ZrW2CrN2 in P4mm by DFT-PBEsol (remark: doubtful) → density of states within about 0.4 eV of the Fermi energy 0.352 states/eV per atom
Hf2WTiO8 in Cmm2, (100) surface, 10.0 Å film by DFT-PBEsol → WF 4.49 eV
Mg2Pd2Ga3, (001) film, about 12 Å thick (on the ordered crystal's own axes) by DFT-HSE06 → WF 4.02 eV
SrRh6SiAs3 in P-6m2, neutral point defect V_Rh (12-fold site), 33-atom cell, from the pure elements by DFT-PBEsol → formation energy 1.54 eV
FeCo3Pt in P21/m by PET-OMat-S (machine-learned potential) → enthalpy of formation -0.05 eV/atom
ZrPdSb in Pnma, (001) surface, 4.0 Å film by DFT-PBEsol → WF 3.98 eV
Nb2IrRh in P4/mmm by vdW-DF-C09 → density of states within about 0.4 eV of the Fermi energy 0.836 states/eV per atom
Cd2SeTe in P3m1, Bi substituting for Cd (next to 1 Se and 3 Te), 1 in 16 by DFT-r2SCAN (remark: doubtful: the moment doesn't fit the electron count, so bands are partly filled on this k-mesh) → total magnetization of the cell 0.778 μB, maximum local spin moment 0.269 μB